First-principles data

When ZnGa2Se4 (P-42m) is calculated with DFT-LDA, the E_form is -0.62 eV atom⁻¹.
When BaTa2P2 (I4/mmm) is calculated with PET-OMat-S (machine-learned potential), the E_form is -0.77 eV atom⁻¹.
When TaRhPtCu (F-43m) is calculated with WC, the E_form is -0.42 eV atom⁻¹.
When K2Li4BiAs (Pmm2) is calculated with GGA-PBEsol, the E_form is -0.53 eV atom⁻¹.
When Hg2Zn4S3Se3 (P3m1) is calculated with PET-OMAD-S (machine-learned potential), the E_form is -0.53 eV atom⁻¹.
When Ti2SiGe (Cmmm) is calculated with HSE (remark: doubtful: it includes the strain energy of another functional's geometry), the E_form is -0.54 eV atom⁻¹.
We ran vdW-DF2 on Ba2Au (P-3m1) and found that its E_form is -0.74 eV atom⁻¹.
We ran DFT-LDA on PbSiO4 (P2/c) (remark: doubtful: it includes the strain energy of another functional's geometry) and found that its E_form is -2.06 eV atom⁻¹.
When Si6CSn2Ge3 (C2) is calculated with HSE, the E_form is 0.20 eV atom⁻¹.
When Ta3W6Ti2Nb (Immm) is calculated with rVV10 (remark: doubtful: it includes the strain energy of another functional's geometry), the E_form is -0.01 eV atom⁻¹.
When CsCuGe2 (P42/mmc) is calculated with HSE, the E_form is 0.38 eV atom⁻¹.
When IrAgCu2 (Pmm2) is calculated with DFT-LDA, the E_form is 0.26 eV atom⁻¹.
We ran DFT-LDA on PtIrAl2 (I-4m2) (remark: doubtful: it includes the strain energy of another functional's geometry) and found that its E_form is -0.76 eV atom⁻¹.
When V2PtSi2 (Immm) is calculated with HSE, the E_form is -0.56 eV atom⁻¹.
We ran DFT-LDA on ZrMoSi (Pnma) (remark: doubtful: it includes the strain energy of another functional's geometry) and found that its E_form is -0.76 eV atom⁻¹.
We ran N12 on Co4Al4SiGe (C2/m) and found that its E_form is -0.58 eV atom⁻¹.
We ran HSE on Ba3OSe2 (P-3m1) and found that its E_form is -2.29 eV atom⁻¹.
When Mg2Al3InO8 (Cm) is calculated with optB88-vdW, the E_form is -2.90 eV atom⁻¹.
When SrIn2H2 (P-3m1) is calculated with optB88-vdW, the E_form is -0.31 eV atom⁻¹.
When HfGe3Si2N8 (R3m) is calculated with r²SCAN, the E_form is -0.53 eV atom⁻¹.
When In4GaSb5 (Imm2) is calculated with PET-OMAD-S (machine-learned potential), the E_form is -0.08 eV atom⁻¹.
When Ta5Nb3 (P4/mmm) is calculated with WC (remark: doubtful: it includes the strain energy of another functional's geometry), the E_form is 0.00 eV atom⁻¹.
When AlNbO4 (Cmmm) is calculated with GGA-PBEsol, the E_form is -2.83 eV atom⁻¹.
We ran DFT-LDA on GaIn2AlN4 (I-4) and found that its E_form is -0.67 eV atom⁻¹.
We ran MS-PBEl on LiVOsSi (F-43m) and found that its E_form is -0.45 eV atom⁻¹.
We ran r²SCAN on InAl3BiAs3 (Pm) and found that its E_form is -0.38 eV atom⁻¹.
We ran AM05 on BaLu2O3 (P-3m1) and found that its E_form is -2.81 eV atom⁻¹.
We ran SevenNet-0 (machine-learned potential) on BaCaAu4Si4 (Cmmm) and found that its E_form is -0.48 eV atom⁻¹.
When HfTiSi (P4/nmm) is calculated with GGA-PBEsol, the E_form is -0.79 eV atom⁻¹.
We ran SCAN on Ta2NbPd6Al3 (Cmmm) (remark: doubtful: it includes the strain energy of another functional's geometry) and found that its E_form is -0.70 eV atom⁻¹.
When Sc2S2Te (Immm) is calculated with optB88-vdW (remark: doubtful: it includes the strain energy of another functional's geometry), the E_form is -1.85 eV atom⁻¹.
When BaAg2Te2 (P-3m1) is calculated with PET-OMat-S (machine-learned potential), the E_form is -0.77 eV atom⁻¹.